Relaxed structures from a DFT study of the reaction O-H* + O-Ta(NMe2)4* → (O)2Ta(NMe2)3* + HNMe2 (later ligand exchange; following O-H* + Ta(NMe2)5 → O-Ta(NMe2)4* + HNMe2; the grafted Ta is bonded to one O of the surface) on α-cristobalite SiO2(101) with 4.9 single silanols per nm²

They can include metastable forms, forms that only their symmetry keeps from distorting, and reference structures, such as a clean host or a free molecule. Many lattices were held, and may come from another functional. Learned potentials proposed many of the starting structures, and made any amorphous part.

A slab (8 C, 39 H, 4 N, 64 O, 32 Si and 1 Ta atoms), relaxed in r2SCAN+rVV10 with the first 40 atoms held:
148
Lattice="12.8567 0 0 -2.0524 12.6918 0 0 0 27.5" pbc="T T F"
H 7.08 2.814 6
H 3.353 5.987 6
H -0.375 9.16 6
H 8.755 12.333 6
H 1.73 0.184 6.474
H 10.859 3.357 6.474
H 7.132 6.53 6.474
H 3.405 9.703 6.474
O 5.86 1.102 7.332
O 2.133 4.275 7.332
O 11.262 7.448 7.332
O 7.535 10.621 7.332
Si 6.589 2.542 7.355
Si 2.862 5.715 7.355
Si -0.866 8.888 7.355
Si 8.264 12.061 7.355
Si 2.254 0.294 7.843
O 9.266 0.518 7.774
Si 11.383 3.467 7.843
O 5.539 3.691 7.774
Si 7.656 6.64 7.843
O 1.812 6.864 7.774
Si 3.929 9.813 7.843
O 10.942 10.037 7.774
O 0 2.816 7.898
O 9.129 5.989 7.898
O 5.402 9.162 7.898
O 1.675 12.335 7.898
Si 5.232 0.017 8.345
O 2.383 1.84 8.29
Si 1.505 3.19 8.345
O 11.512 5.013 8.29
Si 10.634 6.363 8.345
O 7.785 8.186 8.29
Si 6.907 9.536 8.345
O 4.058 11.358 8.29
O 7.806 2.577 8.414
O 4.078 5.75 8.414
O 0.351 8.923 8.414
O 9.48 12.096 8.414
Si 9.106 1.72 8.852
O 10.408 2.677 8.864
Si 5.377 4.888 8.852
O 6.678 5.847 8.867
Si 1.652 8.07 8.861
O 2.959 9.017 8.866
Si 10.778 11.239 8.852
O -0.774 12.192 8.867
O 5.288 0.658 9.819
O 1.523 3.838 9.821
O 10.678 7.001 9.822
O 6.882 10.16 9.839
O 5.182 4.271 10.335
O 10.551 10.675 10.348
O 8.926 1.154 10.353
O 1.456 7.549 10.383
Si 4.601 0.396 11.249
O 0.044 2.179 11.228
O 9.131 5.378 11.204
Si 9.961 6.772 11.24
O 1.771 11.665 11.195
Si 0.84 3.591 11.254
O 5.438 8.547 11.334
Si 6.236 9.961 11.308
O 3.546 1.598 11.52
O 8.969 8.006 11.535
O -0.165 4.811 11.584
O 5.254 11.187 11.671
Si 9.376 1.397 11.889
Si 5.623 4.495 11.876
Si 1.896 7.75 11.934
Si 11.048 10.883 11.876
O -0.331 10.278 12.065
O 10.841 0.782 12.176
O 9.512 2.975 12.234
O 7.105 3.918 12.171
O 5.715 6.066 12.207
O 3.357 7.12 12.194
O -1.699 12.449 12.264
O 5.725 0.448 12.404
Si 12.393 1.144 12.379
O 2 3.589 12.383
Si 8.651 4.333 12.353
O 11.094 6.758 12.397
Si 4.917 7.455 12.417
O 2.006 9.303 12.381
O 7.434 9.964 12.4
Si 1.197 10.706 12.379
Si 3.306 2.683 12.696
Si -0.421 5.919 12.74
Si 8.748 9.087 12.724
O 8.309 0.668 12.844
O 4.575 3.689 12.821
O 0.823 6.944 12.849
O 10.018 10.086 12.843
Si 5.012 12.309 12.832
O -0.202 1.841 13.835
O 8.896 5.037 13.812
O 1.311 11.552 13.756
O 5.164 7.989 13.93
H 3.138 0.913 14.033
H 0.722 1.814 14.131
O 2.954 1.87 14.07
H 9.816 5.012 14.12
O -0.764 5.164 14.147
O 8.443 8.287 14.112
H 8.722 7.362 14.154
H 6.085 8.102 14.201
H -0.432 4.263 14.251
O 4.812 11.657 14.27
H 1.986 11.394 14.49
H 8.112 2.614 14.914
H 5.617 2.771 14.869
H 6.376 10.148 14.862
H 3.724 9.454 15.101
H 1.971 9.263 15.226
H 7.913 10.682 15.562
C 2.862 9.648 15.743
C 8.045 2.045 15.849
C 5.636 2.27 15.844
C 6.91 10.295 15.796
H 8.866 1.324 15.868
N 6.765 1.367 15.94
H 4.69 1.732 15.958
N 2.725 11.082 16.021
H 0.628 11.085 16.236
Ta 4.492 12.135 16.205
H 7.049 9.325 16.294
H 5.679 3.046 16.623
H 8.174 2.753 16.682
H 2.973 9.065 16.67
N 6.191 11.217 16.664
C 1.527 11.339 16.814
H 1.466 12.394 17.092
H 1.508 10.74 17.734
H 7.952 11.724 17.692
C 6.931 11.379 17.908
N 4.085 12.455 18.166
H 6.493 1.825 18.337
H 7.02 10.422 18.443
H 3.735 10.396 18.471
H 6.454 12.106 18.562
C 6.231 0.971 18.959
C 3.803 11.328 19.039
H 5.281 1.187 19.473
H 2.863 11.467 19.592
H 6.997 0.873 19.746
H 4.601 11.205 19.787

A slab (8 C, 39 H, 4 N, 64 O, 32 Si and 1 Ta atoms), relaxed in r2SCAN+rVV10 with the first 40 atoms held:
148
Lattice="12.8567 0 0 -2.0524 12.6918 0 0 0 27.5" pbc="T T F"
H 7.08 2.814 6
H 3.353 5.987 6
H -0.375 9.16 6
H 8.755 12.333 6
H 1.73 0.184 6.474
H 10.859 3.357 6.474
H 7.132 6.53 6.474
H 3.405 9.703 6.474
O 5.86 1.102 7.332
O 2.133 4.275 7.332
O 11.262 7.448 7.332
O 7.535 10.621 7.332
Si 6.589 2.542 7.355
Si 2.862 5.715 7.355
Si -0.866 8.888 7.355
Si 8.264 12.061 7.355
Si 2.254 0.294 7.843
O 9.266 0.518 7.774
Si 11.383 3.467 7.843
O 5.539 3.691 7.774
Si 7.656 6.64 7.843
O 1.812 6.864 7.774
Si 3.929 9.813 7.843
O 10.942 10.037 7.774
O 0 2.816 7.898
O 9.129 5.989 7.898
O 5.402 9.162 7.898
O 1.675 12.335 7.898
Si 5.232 0.017 8.345
O 2.383 1.84 8.29
Si 1.505 3.19 8.345
O 11.512 5.013 8.29
Si 10.634 6.363 8.345
O 7.785 8.186 8.29
Si 6.907 9.536 8.345
O 4.058 11.358 8.29
O 7.806 2.577 8.414
O 4.078 5.75 8.414
O 0.351 8.923 8.414
O 9.48 12.096 8.414
Si 9.108 1.721 8.85
O 10.409 2.679 8.866
Si 5.376 4.887 8.856
O 6.679 5.845 8.869
Si 1.651 8.07 8.861
O 2.958 9.017 8.866
Si 10.779 11.239 8.854
O -0.774 12.194 8.867
O 5.279 0.641 9.832
O 1.512 3.843 9.816
O 10.649 7 9.828
O 6.92 10.165 9.83
O 8.928 1.154 10.349
O 5.172 4.275 10.342
O 1.452 7.555 10.385
O 10.567 10.678 10.356
O 0.011 2.203 11.233
Si 0.819 3.608 11.246
O 9.124 5.383 11.237
O 1.721 11.668 11.208
Si 4.581 0.38 11.259
Si 9.95 6.779 11.259
O 5.444 8.53 11.267
Si 6.23 9.95 11.27
O 3.555 1.604 11.541
O -0.179 4.833 11.573
O 8.956 8.009 11.584
O 5.232 11.179 11.571
Si 9.352 1.397 11.892
Si 5.607 4.497 11.888
Si 1.888 7.766 11.935
Si 11.03 10.906 11.893
O -0.36 10.295 12.144
O 10.816 0.787 12.203
O 9.483 2.97 12.249
O 7.088 3.921 12.178
O 5.695 6.069 12.216
O 3.353 7.144 12.197
O -1.717 12.478 12.26
O 5.688 0.361 12.437
Si 12.369 1.167 12.387
O 1.99 3.615 12.361
Si 8.631 4.334 12.378
O 11.095 6.776 12.405
Si 4.919 7.474 12.385
O 1.985 9.317 12.385
O 7.389 9.965 12.401
Si 1.175 10.722 12.419
Si 3.285 2.703 12.696
Si -0.424 5.93 12.741
Si 8.719 9.116 12.746
O 8.264 0.648 12.813
O 4.562 3.692 12.84
O 9.973 10.133 12.848
Si 5.008 12.242 12.784
O 0.825 6.951 12.855
O -0.22 1.868 13.84
O 8.87 5.027 13.84
O 1.292 11.536 13.814
O 5.179 8.065 13.87
H 3.053 0.956 14.058
H 0.71 1.856 14.12
O 2.862 1.909 14.063
O -0.75 5.163 14.144
H 6.077 8.343 14.098
H -0.452 4.246 14.22
H 9.788 5.009 14.15
H 8.661 7.439 14.23
O 8.409 8.37 14.163
O 4.928 11.481 14.181
H 2.105 11.802 14.367
H 7.173 11.96 14.485
H 6.463 1.148 14.945
H 2.795 8.061 14.933
H 4.849 1.802 15.228
H 2.158 9.699 15.156
H 8.401 10.963 15.285
C 7.586 11.683 15.448
C 5.601 1.108 15.615
C 2.637 8.86 15.667
N 3.022 12.434 15.735
H 8.035 12.577 15.908
Ta 4.579 11.062 16.102
H 4.742 7.33 16.198
H 3.129 0.326 16.33
N 3.903 9.253 16.264
N 6.576 11.099 16.321
H 1.948 8.491 16.44
H 5.916 1.495 16.598
C 1.927 12.43 16.704
C 4.577 8.143 16.913
H 1.568 11.411 16.878
H 5.544 8.457 17.312
H 7.961 9.836 17.268
C 7.245 10.627 17.528
H 4.28 0.166 17.671
H 3.967 7.759 17.743
H 7.763 0.406 17.968
H 7.814 11.437 18.01
N 4.424 11.435 18.078
H 6.532 10.232 18.252
H 3.095 9.895 18.61
C 5.056 12.593 18.683
H 6.364 0.629 19.04
C 3.622 10.736 19.062
H 2.875 11.4 19.522
H 5.664 12.301 19.553
H 4.254 10.354 19.881

A slab (8 C, 39 H, 4 N, 64 O, 32 Si and 1 Ta atoms), relaxed in r2SCAN+rVV10 with the first 40 atoms held:
148
Lattice="12.8567 0 0 -2.0524 12.6918 0 0 0 27.5" pbc="T T F"
H 7.08 2.814 6
H 3.353 5.987 6
H -0.375 9.16 6
H 8.755 12.333 6
H 1.73 0.184 6.474
H 10.859 3.357 6.474
H 7.132 6.53 6.474
H 3.405 9.703 6.474
O 5.86 1.102 7.332
O 2.133 4.275 7.332
O 11.262 7.448 7.332
O 7.535 10.621 7.332
Si 6.589 2.542 7.355
Si 2.862 5.715 7.355
Si -0.866 8.888 7.355
Si 8.264 12.061 7.355
Si 2.254 0.294 7.843
O 9.266 0.518 7.774
Si 11.383 3.467 7.843
O 5.539 3.691 7.774
Si 7.656 6.64 7.843
O 1.812 6.864 7.774
Si 3.929 9.813 7.843
O 10.942 10.037 7.774
O 0 2.816 7.898
O 9.129 5.989 7.898
O 5.402 9.162 7.898
O 1.675 12.335 7.898
Si 5.232 0.017 8.345
O 2.383 1.84 8.29
Si 1.505 3.19 8.345
O 11.512 5.013 8.29
Si 10.634 6.363 8.345
O 7.785 8.186 8.29
Si 6.907 9.536 8.345
O 4.058 11.358 8.29
O 7.806 2.577 8.414
O 4.078 5.75 8.414
O 0.351 8.923 8.414
O 9.48 12.096 8.414
Si 9.108 1.722 8.844
O 10.406 2.681 8.864
Si 5.374 4.886 8.857
O 6.678 5.844 8.867
Si 1.652 8.072 8.869
O 2.964 9.012 8.861
Si 10.778 11.237 8.853
O -0.778 12.194 8.864
O 5.314 0.656 9.816
O 1.519 3.834 9.823
O 10.651 6.999 9.828
O 6.904 10.16 9.835
O 8.936 1.146 10.342
O 5.167 4.277 10.343
O 10.542 10.667 10.345
O 1.462 7.593 10.405
O 1.742 11.657 11.136
Si 4.566 0.377 11.215
O -0.029 2.233 11.232
O 9.085 5.413 11.231
Si 0.829 3.609 11.258
Si 9.943 6.79 11.254
O 5.454 8.526 11.307
Si 6.231 9.949 11.282
O 3.541 1.612 11.44
O -0.132 4.865 11.585
O 8.964 8.033 11.571
O 5.234 11.179 11.601
Si 9.364 1.421 11.875
Si 5.575 4.479 11.898
Si 11.045 10.908 11.869
Si 1.867 7.85 11.962
O -0.349 10.306 12.086
O 10.812 0.806 12.225
O 9.48 2.999 12.205
O 7.069 3.931 12.189
O 5.631 6.051 12.248
O -1.722 12.487 12.207
O 3.327 7.21 12.254
O 5.693 0.424 12.389
Si 12.374 1.171 12.378
O 1.981 3.549 12.394
Si 8.612 4.35 12.364
O 11.076 6.762 12.408
Si 4.901 7.479 12.424
O 1.968 9.387 12.427
O 7.401 9.988 12.403
Si 1.164 10.826 12.447
Si 3.282 2.618 12.678
Si -0.414 5.959 12.746
Si 8.734 9.137 12.734
Si 4.997 12.308 12.737
O 8.268 0.687 12.806
O 4.548 3.636 12.838
O 9.987 10.148 12.847
O 0.799 7.016 12.869
O 1.324 11.725 13.737
O -0.181 1.831 13.844
O 8.867 5.01 13.841
H 3.054 0.707 13.853
O 5.215 8.063 13.912
O 2.945 1.706 13.985
H 0.754 1.77 14.106
H 9.793 5.005 14.127
H 6.142 8.262 14.11
H -0.397 4.289 14.241
O -0.739 5.188 14.151
H 8.702 7.464 14.227
O 8.41 8.381 14.151
O 4.896 11.62 14.193
H 7.271 11.855 14.377
H 6.437 1.44 14.829
H 2.615 12.454 14.798
H 2.879 8.425 14.853
H 2.383 10.117 15.006
H 8.462 10.853 15.226
H 4.886 2.123 15.338
C 7.69 11.621 15.35
C 5.666 1.406 15.601
C 2.708 9.232 15.571
N 5.095 0.045 15.71
H 8.183 12.521 15.746
Ta 4.695 11.235 16.085
H 3.177 0.692 16.312
H 4.647 7.523 16.318
H 1.893 8.948 16.25
N 3.927 9.49 16.334
N 6.666 11.145 16.278
H 6.104 1.687 16.562
C 3.977 0.042 16.675
H 1.531 11.72 16.777
C 4.432 8.325 17.033
H 7.966 9.835 17.274
C 7.318 10.691 17.501
H 4.332 0.397 17.643
H 5.346 8.568 17.578
H 3.682 7.962 17.75
H 8.022 0.654 17.805
H 7.952 11.483 17.925
N 4.559 11.795 18.017
H 6.589 10.391 18.254
C 7.339 0.239 18.552
H 3.13 10.383 18.643
H 6.66 1.041 18.881
C 3.725 11.203 19.047
H 5.883 12.636 19.428
H 3.038 11.94 19.492
H 4.347 10.812 19.868

A slab (8 C, 39 H, 4 N, 64 O, 32 Si and 1 Ta atoms), relaxed in r2SCAN+rVV10 with the first 40 atoms held:
148
Lattice="12.8567 0 0 -2.0524 12.6918 0 0 0 27.5" pbc="T T F"
H 7.08 2.814 6
H 3.353 5.987 6
H -0.375 9.16 6
H 8.755 12.333 6
H 1.73 0.184 6.474
H 10.859 3.357 6.474
H 7.132 6.53 6.474
H 3.405 9.703 6.474
O 5.86 1.102 7.332
O 2.133 4.275 7.332
O 11.262 7.448 7.332
O 7.535 10.621 7.332
Si 6.589 2.542 7.355
Si 2.862 5.715 7.355
Si -0.866 8.888 7.355
Si 8.264 12.061 7.355
Si 2.254 0.294 7.843
O 9.266 0.518 7.774
Si 11.383 3.467 7.843
O 5.539 3.691 7.774
Si 7.656 6.64 7.843
O 1.812 6.864 7.774
Si 3.929 9.813 7.843
O 10.942 10.037 7.774
O 0 2.816 7.898
O 9.129 5.989 7.898
O 5.402 9.162 7.898
O 1.675 12.335 7.898
Si 5.232 0.017 8.345
O 2.383 1.84 8.29
Si 1.505 3.19 8.345
O 11.512 5.013 8.29
Si 10.634 6.363 8.345
O 7.785 8.186 8.29
Si 6.907 9.536 8.345
O 4.058 11.358 8.29
O 7.806 2.577 8.414
O 4.078 5.75 8.414
O 0.351 8.923 8.414
O 9.48 12.096 8.414
Si 9.108 1.723 8.844
O 10.406 2.682 8.864
Si 5.374 4.886 8.857
O 6.678 5.844 8.868
Si 1.652 8.073 8.868
O 2.964 9.012 8.861
Si 10.778 11.237 8.853
O -0.778 12.194 8.865
O 5.313 0.655 9.816
O 1.518 3.832 9.824
O 10.649 6.997 9.828
O 6.904 10.159 9.835
O 8.938 1.146 10.343
O 5.17 4.277 10.345
O 10.542 10.666 10.345
O 1.46 7.593 10.405
O 1.74 11.655 11.137
Si 4.564 0.376 11.215
O -0.033 2.233 11.235
O 9.086 5.411 11.236
Si 0.828 3.608 11.258
Si 9.941 6.789 11.255
O 5.453 8.525 11.307
Si 6.23 9.949 11.282
O 3.539 1.611 11.439
O -0.132 4.865 11.586
O 8.961 8.031 11.574
O 5.231 11.177 11.599
Si 9.363 1.42 11.877
Si 5.575 4.479 11.9
Si 11.045 10.907 11.869
Si 1.866 7.85 11.962
O -0.35 10.304 12.088
O 10.81 0.804 12.231
O 9.479 2.996 12.211
O 7.068 3.932 12.197
O -1.724 12.485 12.207
O 5.629 6.05 12.25
O 3.325 7.209 12.254
O 5.691 0.423 12.39
Si 12.372 1.169 12.38
O 1.979 3.546 12.395
Si 8.613 4.349 12.37
O 11.076 6.762 12.409
Si 4.899 7.479 12.424
O 1.967 9.386 12.429
O 7.398 9.988 12.404
Si 1.163 10.825 12.448
Si 3.281 2.616 12.677
Si -0.414 5.96 12.745
Si 8.731 9.137 12.735
Si 4.995 12.305 12.736
O 8.266 0.685 12.805
O 4.546 3.635 12.838
O 9.986 10.147 12.847
O 0.798 7.016 12.869
O 1.323 11.723 13.738
O -0.179 1.827 13.847
O 8.871 5.012 13.845
H 3.054 0.704 13.852
O 5.211 8.062 13.912
O 2.946 1.704 13.984
H 0.756 1.768 14.105
H 9.799 5.01 14.125
H 6.137 8.264 14.11
H -0.395 4.288 14.237
O -0.736 5.187 14.151
H 8.703 7.468 14.232
O 8.408 8.385 14.153
O 4.894 11.617 14.191
H 7.262 11.905 14.393
H 6.463 1.428 14.839
H 2.622 12.456 14.792
H 2.855 8.424 14.865
H 2.372 10.117 15.032
H 8.453 10.881 15.217
H 4.906 2.124 15.313
C 7.685 11.65 15.359
C 5.678 1.405 15.596
C 2.706 9.23 15.589
N 5.098 0.047 15.705
H 8.184 12.54 15.77
Ta 4.692 11.234 16.085
H 3.185 0.714 16.299
H 4.624 7.502 16.282
H 1.905 8.949 16.286
N 3.944 9.48 16.323
N 6.662 11.164 16.283
H 6.098 1.691 16.563
C 3.975 0.052 16.663
H 1.516 11.735 16.757
C 4.464 8.311 17.003
H 7.974 9.861 17.274
H 5.412 8.54 17.492
C 7.313 10.707 17.506
H 4.327 0.398 17.635
H 7.994 0.652 17.83
H 3.75 7.967 17.764
H 7.935 11.503 17.939
N 4.54 11.781 18.02
H 6.584 10.391 18.252
C 7.304 0.23 18.567
H 3.112 10.359 18.626
H 6.615 1.027 18.889
C 3.697 11.182 19.039
H 3.001 11.913 19.477
H 5.839 12.63 19.451
H 4.311 10.793 19.867

A slab (8 C, 39 H, 4 N, 64 O, 32 Si and 1 Ta atoms), relaxed in r2SCAN+rVV10 with the first 40 atoms held:
148
Lattice="12.8567 0 0 -2.0524 12.6918 0 0 0 27.5" pbc="T T F"
H 7.08 2.814 6
H 3.353 5.987 6
H -0.375 9.16 6
H 8.755 12.333 6
H 1.73 0.184 6.474
H 10.859 3.357 6.474
H 7.132 6.53 6.474
H 3.405 9.703 6.474
O 5.86 1.102 7.332
O 2.133 4.275 7.332
O 11.262 7.448 7.332
O 7.535 10.621 7.332
Si 6.589 2.542 7.355
Si 2.862 5.715 7.355
Si -0.866 8.888 7.355
Si 8.264 12.061 7.355
Si 2.254 0.294 7.843
O 9.266 0.518 7.774
Si 11.383 3.467 7.843
O 5.539 3.691 7.774
Si 7.656 6.64 7.843
O 1.812 6.864 7.774
Si 3.929 9.813 7.843
O 10.942 10.037 7.774
O 0 2.816 7.898
O 9.129 5.989 7.898
O 5.402 9.162 7.898
O 1.675 12.335 7.898
Si 5.232 0.017 8.345
O 2.383 1.84 8.29
Si 1.505 3.19 8.345
O 11.512 5.013 8.29
Si 10.634 6.363 8.345
O 7.785 8.186 8.29
Si 6.907 9.536 8.345
O 4.058 11.358 8.29
O 7.806 2.577 8.414
O 4.078 5.75 8.414
O 0.351 8.923 8.414
O 9.48 12.096 8.414
Si 5.38 4.894 8.846
Si 1.651 8.064 8.849
Si 9.105 1.718 8.859
O 10.408 2.675 8.867
O 6.681 5.851 8.866
O 2.953 9.02 8.867
Si 10.784 11.238 8.857
O -0.776 12.199 8.866
O 5.217 0.704 9.798
O 1.528 3.823 9.829
O 10.654 7.004 9.825
O 6.893 10.182 9.828
O 5.201 4.302 10.337
O 1.453 7.449 10.329
O 8.919 1.152 10.365
O 10.626 10.664 10.363
Si 4.553 0.467 11.244
O 0.033 2.179 11.241
O 9.166 5.364 11.24
O 1.745 11.725 11.222
Si 0.836 3.587 11.261
Si 9.968 6.775 11.261
O 5.444 8.566 11.297
Si 6.235 9.98 11.289
O 3.518 1.658 11.601
O -0.183 4.803 11.571
O 8.963 7.994 11.587
O 5.226 11.191 11.637
Si 9.368 1.367 11.91
Si 5.653 4.553 11.868
Si 1.927 7.689 11.859
Si 11.093 10.886 11.904
O 3.39 7.065 12.131
O 10.839 0.766 12.188
O 7.114 3.933 12.177
O 5.786 6.121 12.206
O 2.05 9.258 12.18
O -0.287 10.314 12.204
O 5.753 0.56 12.317
O 9.488 2.94 12.272
O -1.689 12.457 12.272
Si 12.392 1.141 12.391
O 1.97 3.607 12.417
Si 8.665 4.322 12.383
O 11.123 6.78 12.397
Si 4.928 7.48 12.389
O 7.43 9.997 12.385
Si 1.288 10.671 12.379
Si -0.404 5.917 12.726
Si 8.741 9.118 12.737
Si 3.32 2.776 12.761
O 4.584 3.788 12.808
O 0.865 6.918 12.815
O 10.03 10.093 12.839
Si 4.951 12.326 12.769
O 8.311 0.599 12.867
O 8.905 5.014 13.845
O 1.712 11.302 13.791
O -0.205 1.83 13.851
O 5.102 8.07 13.891
O -0.731 5.183 14.147
H 0.713 1.789 14.159
O 3.019 2.119 14.209
H 6.498 2.612 14.186
H 9.819 4.984 14.164
H 6.004 8.272 14.175
O 8.398 8.387 14.154
O 4.533 11.658 14.169
H -0.374 4.294 14.269
H 8.699 7.476 14.261
H 3.644 1.502 14.635
H 0.985 8.213 14.905
N 6.389 2.532 15.193
H 0.346 9.835 15.223
H 7.993 1.185 15.328
H 5.02 4.124 15.271
Ta 2.989 11.322 15.331
H 0.021 12.055 15.336
H 6.706 4.622 15.572
C 0.988 9.048 15.616
H 8.454 2.871 15.675
C 5.963 3.82 15.727
H 6.175 11.443 15.73
C 7.655 2.117 15.781
H 3.161 7.587 15.758
N 2.347 9.525 15.856
N 3.891 0.032 16.187
C 0.383 12.572 16.227
H 1.957 0.868 16.262
C 3.147 8.453 16.431
H 0.548 8.686 16.556
H 4.177 8.772 16.58
C 5.822 11.29 16.748
H 5.803 3.721 16.806
N 4.372 11.288 16.794
H 7.513 1.941 16.854
H 3.9 1.978 16.988
H 6.223 10.333 17.119
H 0.06 12.015 17.118
C 4.326 0.988 17.198
H 5.41 1.081 17.193
H 2.723 8.129 17.393
H 6.235 12.081 17.39
H 3.988 0.683 18.199
H 2.837 11.028 18.223
C 3.927 11.083 18.166
H 4.337 10.15 18.577
H 4.266 11.905 18.812

A slab (6 C, 32 H, 3 N, 64 O, 32 Si and 1 Ta atoms), relaxed in r2SCAN+rVV10 with the first 40 atoms held:
138
Lattice="12.8567 0 0 -2.0524 12.6918 0 0 0 27.5" pbc="T T F"
H 7.08 2.814 6
H 3.353 5.987 6
H -0.375 9.16 6
H 8.755 12.333 6
H 1.73 0.184 6.474
H 10.859 3.357 6.474
H 7.132 6.53 6.474
H 3.405 9.703 6.474
O 5.86 1.102 7.332
O 2.133 4.275 7.332
O 11.262 7.448 7.332
O 7.535 10.621 7.332
Si 6.589 2.542 7.355
Si 2.862 5.715 7.355
Si -0.866 8.888 7.355
Si 8.264 12.061 7.355
Si 2.254 0.294 7.843
O 9.266 0.518 7.774
Si 11.383 3.467 7.843
O 5.539 3.691 7.774
Si 7.656 6.64 7.843
O 1.812 6.864 7.774
Si 3.929 9.813 7.843
O 10.942 10.037 7.774
O 0 2.816 7.898
O 9.129 5.989 7.898
O 5.402 9.162 7.898
O 1.675 12.335 7.898
Si 5.232 0.017 8.345
O 2.383 1.84 8.29
Si 1.505 3.19 8.345
O 11.512 5.013 8.29
Si 10.634 6.363 8.345
O 7.785 8.186 8.29
Si 6.907 9.536 8.345
O 4.058 11.358 8.29
O 7.806 2.577 8.414
O 4.078 5.75 8.414
O 0.351 8.923 8.414
O 9.48 12.096 8.414
Si 10.778 11.239 8.849
Si 9.105 1.718 8.858
O 10.409 2.673 8.866
Si 5.378 4.897 8.862
O 6.686 5.843 8.865
Si 1.644 8.067 8.851
O 2.956 9.011 8.869
O -0.774 12.192 8.866
O 5.271 0.624 9.84
O 1.54 3.82 9.83
O 10.658 6.992 9.829
O 6.992 10.155 9.825
O 1.366 7.518 10.346
O 10.557 10.669 10.342
O 8.909 1.155 10.362
O 5.175 4.391 10.389
O 0.072 2.129 11.212
O 9.226 5.294 11.242
O 5.494 8.465 11.16
Si 6.287 9.882 11.244
O 1.729 11.641 11.227
Si 4.612 0.342 11.284
Si 0.865 3.542 11.263
Si 9.993 6.725 11.269
O 5.267 11.103 11.503
O 3.621 1.576 11.618
O -0.156 4.744 11.606
O 8.963 7.917 11.612
Si 9.358 1.33 11.91
Si 5.617 4.587 11.939
Si 1.88 7.679 11.869
Si 11.042 10.858 11.874
O 3.358 7.047 11.97
O 10.848 0.753 12.149
O -0.348 10.221 12.071
O 7.096 3.991 12.174
O 9.429 2.889 12.335
Si 4.859 7.526 12.322
O 2.013 9.225 12.333
O -1.684 12.42 12.279
O 5.755 0.298 12.428
Si 12.399 1.112 12.367
O 2.015 3.528 12.402
Si 8.656 4.304 12.401
O 5.694 6.139 12.411
O 11.158 6.739 12.393
O 7.404 9.862 12.415
Si 1.186 10.621 12.373
Si 5.046 12.128 12.742
O 8.333 0.492 12.839
Si 3.356 2.692 12.759
Si -0.39 5.863 12.754
O 0.882 6.861 12.849
Si 8.756 9.039 12.77
O 9.987 10.089 12.824
O 4.582 3.744 12.86
O 4.899 8.391 13.685
O -0.221 1.826 13.82
O 8.881 5.027 13.849
O 1.375 11.35 13.809
H 0.689 1.788 14.149
O 4.88 11.25 14.074
H 3.324 1.016 14.225
O 3.044 1.942 14.175
H -0.458 4.201 14.248
H 9.796 5.05 14.166
O -0.728 5.126 14.168
H 8.513 7.369 14.223
O 8.62 8.329 14.22
H 2.046 10.953 14.428
H 4.636 6.384 14.881
Ta 4.721 9.604 15.177
H 7.852 11.476 15.635
H 6.241 12.21 15.685
C 4.448 6.533 15.941
N 2.972 10.39 15.883
H 3.725 12.364 15.957
H 1.885 8.59 16.054
H 0.903 10.064 16.131
H 3.476 6.082 16.19
N 6.303 10.157 16.218
C 6.895 11.495 16.177
N 4.468 7.943 16.289
H 1.989 12.222 16.292
C 1.859 9.614 16.429
C 2.968 11.745 16.441
H 5.214 5.981 16.506
H 8.2 9.323 16.576
H 6.847 8.242 16.924
C 7.183 9.275 16.981
H 7.097 11.842 17.199
H 1.885 9.59 17.527
H 3.164 11.729 17.523
C 4.267 8.085 17.724
H 3.314 7.636 18.037
H 4.271 9.136 18.022
H 7.218 9.588 18.035
H 5.065 7.573 18.28
